PET-OMat-S (machine-learned potential) run on intermetallic MnCo₄Ni₄ in I4/mmm, (100) surface plane, film 11.1 angstroms in thickness finished: surface energy σ = 2.44 J/m^2
LDA run on zinc hafnium oxide (ZnHfO₃) in R3c (remark: doubtful: it includes the strain energy of another functional's geometry) finished: ΔHf = -3.14 eV/atom
PBEsol run on Sr2InSn in Fm-3m, neutral Sr vacancy, 32-atom cell, from the pure elements (remark: doubtful) finished: E_form = 1.58 eV
PBEsol+DMFT run on tungsten diarsenide in C2/m, iron replacing tungsten, site fraction 1/12 finished: largest long-lived d-shell local moment in the paramagnetic state = 0.463 μB, largest instantaneous d-shell magnetic moment = 1.776 μB